UY2Ca3N6 (C2/m, #12) by r2SCAN with spin–orbit coupling => r2SCAN band gap with spin-orbit coupling 1.60 eV